Computed values

Within rVV10, C2H6N10S2 [#2] ((001) biaxial strain, ε_∥ = +1%, ε_⊥ = 0) is found to have an energy relative to the unstrained cell of 0.389 meV/atom and a mean in-plane stress, positive in tension of 0.573 GPa.

Within PBEsol, SnCuLa3Se7 [#173] (biaxial ε_∥ = -1%, (0001) plane) is found to have an energy relative to the unstrained cell of 1.388 meV/atom and a mean in-plane stress, positive in tension of -0.833 GPa.

AuBe5-type Ni5U (biaxial ε_∥ = +2%, (001) plane) was studied in r2SCAN, where its energy relative to the unstrained cell equals 8.151 meV/atom and its mean in-plane stress, positive in tension equals 5.113 GPa.

Within r2SCAN, Sn4GeTe5 [#139] (-1.5% [001] uniaxial strain) is found to have an energy relative to the unstrained cell of 3.112 meV/atom and a uniaxial stress, positive in tension of -2.094 GPa.